Crystal & Space group & Functional & Electrical resistivity at 300 K [μΩ-cm] \\
\hline
HfNbN2 & Pmm2 & PBEsol & 27.7 \\
tetragonal WNi$_{3}$Ga$_{2}$ & P4/mmm, tetragonal & r2SCAN & 15.0 \\